DFT results

r2SCAN meta-GGA predicts that BiMgAtO₆ (No. 149) has an average Bader charge of Bi of 2.13 e, an average Bader charge of Mg of 1.76 e, an average Bader charge of At of 3.29 e and an average Bader charge of O of -1.20 e.

r2SCAN meta-GGA predicts that ordered Hf₂Ga₀.₅Al₀.₅ (No. 124) has a plasma energy of 3.63 eV, a root-mean-square Fermi velocity of 3.35 ×10⁵ m/s, a figure of merit ρ_0λ of 13.6 ×10⁻¹⁶ Ω m², a min. plasma freq. of 2.95 eV, a maximum plasma energy ħω_p of 4.70 eV and a resistivity scaling figure of merit ρλ for the best axis of 8.76 ×10⁻¹⁶ Ω m².

r2SCAN meta-GGA predicts that TiRuRhZn (No. 216) has an average Bader charge of Ti of 1.50 e, an average Bader charge of Ru of -0.82 e, an average Bader charge of Rh of -0.95 e and an average Bader charge of Zn of 0.26 e.

r2SCAN+rVV10 predicts that Na₂BaSnS₄ (No. 121) has a centre of gravity of the occupied S 3p states with respect to the top of the valence band of -1.30 eV.